First-principles data

According to PBE0-D3(BJ) on r²SCAN+rVV10 geometries, one NO molecule in amorphous SiO2 of low density (remark: not checked against measurements; the glass is a bond-switching model; the search can miss sites where the gas takes an electron or reacts; in some cells what the saddle joins is unconfirmed, or the top is approximate, as no saddle converged) has a median activation energy of permeability for 5 model cells (peak of the lowest-barrier path across the glass, gas-phase reference) of -0.15 eV and a median migration energy E_m of 5 model cells (deepest site to the peak of the lowest-barrier path across the glass) of 0.12 eV.
At the rev-vdW-DF2 level, the band of the Ir-C stretch of CH2 bonded to C and Ir (mixed with the skeletal bend at CH2 bonded to two C; one mode per cell) at the reacting site after the step Ru(EtCp)2 → C14H17Ru* + H* (Ru(EtCp)2 dissociates at a C-H bond of an ethyl's CH3) on bare Ir(111) surface (cell area 1.0 nm²) (remark: the product may have lower forms) shows an average interatomic distance in the bonds that stretch of 2.139 Å.
At the HSE06 on r²SCAN geometries level, an O atom (bonded to 1 In and 3 Zn; 2.93 Å from the defect) at an O vacancy holding one H (charge +1; as H on metal; the missing O was bonded to 1 In and 2 Zn; nearest metals Zn at 1.8 Å, Zn at 1.9 Å, In at 2.4 Å, In at 3.4 Å and Zn at 3.5 Å) in amorphous In-Zn oxide (In:Zn = 1:1) (remark: such values missed their lab check; a learned potential made the glass) shows a ¹⁷O quadrupolar coupling constant C_Q of -1.93 MHz.
According to PBEsol on rescaled r²SCAN geometries (VASP), substitutional Te on the Si site at the (5,3) triple Shockley stacking fault on the (0001) plane in SiC (silicon carbide) (#186) (4H structure, Zhdanov indices listed towards the silicon face, 0 charge state, its cubic site in the unfaulted crystal taken as zero) (remark: not checked against measurements) has an E_site (cubic stacking, 0.9 Å from the fault midplane toward the anion face) of -0.315 eV, a relative energy of the site with local hexagonal stacking 1.6 Å from the fault midplane on the cation-face side of -0.164 eV and an E_site (cubic stacking, 3.5 Å from the fault midplane toward the anion face) of -0.409 eV.